Computed values

BaCrAs (P4/nmm) was studied in r2SCAN+rVV10, where its net moment equals 0.0 μB per atom.
Within r2SCAN+rVV10, Zn3O2Se (P3) is found to have a net moment of 0.0 μB per atom.
L21 Ti2MnAl was studied in r2SCAN, where its net moment equals 0.0 μB per atom.
Na2Cd12Se2S13 (P1) was studied in r2SCAN+rVV10, where its net moment equals 0.0 μB per atom.